## Ba₂VO₄(001) surface (#139), 19.9 Å film
HSE06 hybrid DFT results
net magnetic moment μ: 0.14 μB per atom

## V₃Fe₂ (#123)
r2SCAN+rVV10 results
remark: doubtful
net magnetic moment μ: 0.26 μB per atom

## Fe7Ga3 (C2/m)
r2SCAN+rVV10 results
net magnetic moment μ: 1.74 μB per atom

## FeCoPt₄Ni₄(110) surface (#99), 7.5 Å film
DFT (PBEsol) results
net magnetic moment μ: 0.87 μB per atom

## UPt(001) surface (#63), 7.9 Å film
BEEF-vdW results
net magnetic moment μ: 1.01 μB per atom

## TiVFeCo (#216)
DFT-LDA results
net magnetic moment μ: 0.44 μB per atom

## Fe₂CoNi₃(010) surface (#65), 5.2 Å film
HSE06 hybrid DFT results
net magnetic moment μ: 1.82 μB per atom

## Rb₂VSe₅(001) surface (#5), 4.9 Å film
r2SCAN+rVV10 results
remark: not the ground state
net magnetic moment μ: 0.12 μB per atom

## Co₂Au₁₀In₃Sn (#8)
HSE06 hybrid DFT results
net magnetic moment μ: 0.25 μB per atom

## CoFe (Pm-3m), (110) surface, 9.9 Å film
HSE12s results
net magnetic moment μ: 2.50 μB per atom

## Fe₃Ni₂Pd₃ (#65)
DFT (PBEsol) results
net magnetic moment μ: 1.36 μB per atom

## Ru2Ir2Co (R3m), (11-20) surface, 5.3 Å film
DFT (PBEsol) results
net magnetic moment μ: 0.31 μB per atom

## EuZnAl3 (F222)
DFT (PBEsol) results
net magnetic moment μ: 1.38 μB per atom

## UCuBi₂(100) surface (#129), 4.5 Å film
HSE06 hybrid DFT results
remark: not the ground state
net magnetic moment μ: 0.75 μB per atom

## Mn₂Co₃Al(010) surface (#65), 11.9 Å film
r2SCAN+rVV10 results
net magnetic moment μ: 1.61 μB per atom

## SrCaCoMoO6 (I-4)
MS-PBEl results
net magnetic moment μ: 0.10 μB per atom

## NiTi₂O₅(001) surface (#63), 14.8 Å film
HSE06 hybrid DFT results
net magnetic moment μ: 0.25 μB per atom

## FeCu₃Sb₄Te₄ (#6)
DFT (PBEsol) results
remark: not the ground state
net magnetic moment μ: 0.21 μB per atom

## BaFe₂H₆, (10-11) film, about 9 Å thick (on the ordered crystal's own axes)
vdW-DF-cx results
net magnetic moment μ: 0.54 μB per atom

## Ca₂FeO₃Br (#129)
HSE06+D3(BJ) results
remark: not the ground state
net magnetic moment μ: 0.71 μB per atom

## trirutile Ta₂VO₆(100) surface, 7.1 Å film
PBEsol+SOC results
remark: not the ground state
net magnetic moment μ: 0.26 μB per atom

## MgNi₃(101̄0) surface (#194), 8.9 Å film
DFT (PBEsol) results
net magnetic moment μ: 0.29 μB per atom

## NbMoS₃Se (#8), sheet, 1 layer
rVV10 results
net magnetic moment μ: 0.00 μB per atom

## InRuCo₂C (#65)
DFT (PBEsol) results
net magnetic moment μ: 0.20 μB per atom